Within DFT (PBE), a two-dimensional (2D) nanosheet of ordered GaSe0.5S0.5 (remark: doubtful: the cell and its end members may not have kept one structure) is found to have a ΔE_mix vs. isostructural 2D GaSe and 2D GaS of 2.478 meV atom⁻¹.